Computed values

V_O–2H complex near the a-Al₂O₃/β-Ga₂O₃(2̄01) interface, 0.7 Å into the amorphous Al2O3 from interface 2 by DFT-HSE06 (remark: one site in one model; not checked against measurements) -> binding energy (positive if bound) relative to 2 separate atoms of interstitial H 4.3 Å into the β-Ga2O3 (Fermi level at the CBM of β-Ga2O3) 1.66 eV